Calculated properties

According to ωB97X-D3(BJ), gaseous YCl2I has a μ of 0.11 D. According to ωB97X-D3(BJ), gaseous Ir(acac)2I (acac: acetylacetonate) has a μ of 2.17 D. According to ωB97X-D3(BJ), gaseous quartet RhH2F4 (remark: a species has a lower, rearranged form; a species is a high-lying quartet, not what would really form) has a μ of 0.02 D. According to ωB97X-D3(BJ), gaseous Re(OOH)Cl4 has a μ of 1.02 D.